Calculated properties

When the NbRu4Ti3 (110) surface (space group P4/mmm) (6.5 Å thin film) is calculated with HSE06, the calculated band gap is 0.0 eV.
We ran MACE-MPA-0 (machine-learned potential) on the Ge2La2OY2 (100) surface (space group I4/mmm) (4.5 Å thin film) and found that its surface energy is 0.8 J/m².
When the B2NP (110) surface (space group Pmc2_1) (10.0 Å thin film) is calculated with HSE06, the calculated band gap is 1.8 eV.
When a (110) thin film of CuRuZn2 (roughly 8 Å in thickness, outermost Cu sites occupied by Ni) is calculated with PBEsol, the calculated band gap is 0.0 eV.
We ran HSE12s on a (100) film of MgRh2Zn2 (about 14 Å thick (on the ordered crystal's own axes), with Al for the outermost Zn) and found that its calculated band gap is 0.0 eV.
When a neutral vacant iron site (site 3 of 6) in CoFe14Ge (space group Cmmm) (vs. pure elements, 32 atoms/cell) is calculated with PBEsol, the formation energy is 2.5 eV.
When AlAuLa (space group Imm2) is calculated with PBEsol (remark: without LO-TO splitting), the highest zone-center phonon frequency is 278 cm⁻¹.
When the full-Heusler NbNi2Sn (110) surface (8.7 Å thin film) is calculated with HSE06, the work function is 4.6 eV.
We ran PBEsol on a neutral vacant rubidium site in CsI2K2ORb (space group I4mm) (vs. pure elements, 35 atoms/cell) and found that its formation energy is 2.0 eV.
When the Ga3Rh (100) surface (space group P4_2/mnm) (9.7 Å thin film) is calculated with r2SCAN, the mean distance to the nearest neighbour is 2.449 Å, the distance between the film's outermost nuclei is 8.251 Å and the shortest distance between two atoms is 2.363 Å.
We ran r2SCAN on the Co5Ga6 (001) surface (space group Immm) (6.0 Å thin film) and found that its mean distance to the nearest neighbour is 2.410 Å, its distance between the film's outermost nuclei is 4.299 Å and its shortest distance between two atoms is 2.365 Å.
We ran r2SCAN on manganese substituting for copper in Cu2LaMg6 (space group P4/mmm) (dopant: Mn, 25%) and found that its net spin moment of the cell is 3.639 μB and its largest spin moment on one atom is 4.018 μB.
We ran TM on tungsten substituting for niobium in Nb4O5 (space group P4_2/nmc) (1 of 16 replaced) and found that its density of states within about 0.4 eV of the Fermi level is 0.283 states/eV per atom.
When silver substituting for platinum (4-fold site) in Al4IrPt3Sr2 (space group C222) (1 of 9 replaced) is calculated with r2SCAN, the lattice constant a is 6.133 Å, the lattice constant b is 6.145 Å, the lattice constant c is 10.38 Å, the mean distance from the doped site to its 4 nearest neighbours is 2.573 Å and the change in volume per atom is 0.882 %.
We ran HSE06 on the As2Mn2O7 (110) surface (space group C2/m) (5.2 Å thin film) (remark: not the ground state) and found that its mean distance to the nearest neighbour is 1.754 Å, its distance between the film's outermost nuclei is 4.214 Å and its shortest distance between two atoms is 1.663 Å.
We ran HSE06 on Al2As3In (space group Cc) and found that its lattice constant a is 7.118 Å, its lattice constant b is 12.35 Å, its lattice constant c is 7.115 Å, its density is 4.431 g/cm³, its mean distance to the nearest neighbour is 2.483 Å and its β of the conventional cell is 109.4 °.
When sulfur substituting for chlorine in Cl4Cs2O2Os (space group I4/mmm) (dopant: S, 6.25%) is calculated with MGGAC, the net spin moment of the cell is 1.007 μB and the largest spin moment on one atom is 0.429 μB.
We ran r2SCAN-L on Hg3Sr (space group P6_3/mmc) and found that its density of states within about 0.4 eV of the Fermi level is 0.546 states/eV per atom.
We ran rev-vdW-DF2 on lead substituting for silver in AgY4 (space group I4/m) (1 of 5 replaced) and found that its density of states within about 0.4 eV of the Fermi level is 1.376 states/eV per atom.
We ran HSE06 on a neutral vacant carbon site (site 2 of 2) in C3Hf6N4Zr (space group C2/m) (vs. pure elements, 42 atoms/cell) (remark: doubtful: it includes the strain energy of another functional's geometry) and found that its formation energy is 1.6 eV.
When silver substituting for mercury (site 3 of 3) in ordered Cd0.2Hg0.6Zn0.2S (space group Cm) (1 of 9 replaced) is calculated with r2SCAN, the lattice constant a is 7.055 Å, the lattice constant b is 4.074 Å, the lattice constant c is 17.06 Å, the mean distance from the doped site to its 4 nearest neighbours is 2.500 Å and the change in volume per atom is -1.098 %.
We ran PBEsol on Sr4CuAg3Zn2 (space group Cm) and found that its volume is 25 Å³ per atom.
When the BaGa2Ni (11-20) surface (space group R-3m) (10.4 Å thin film) is calculated with r2SCAN-L (remark: doubtful: it includes the strain energy of another functional's geometry), the surface energy is 0.8 J/m².
We ran HSE06 on Fe substituting for Co in Co2NiAgAl4 (space group C2/m) (1 in 8) and found that its density of states within about 0.4 eV of the Fermi level is 0.228 states/eV per atom, its spin polarisation near the Fermi level is -9.12 %, its net spin moment of the cell is 10.05 μB and its largest spin moment on one atom is 1.852 μB.